We ran r²SCAN0 on Sr2ZnSi2O7 [P-421m] and found that its optical permittivity ε_opt is 2.67, its lowest optical phonon frequency at Γ is 76 cm-1 and its maximum zone-center phonon frequency with LO-TO splitting is 1106 cm-1.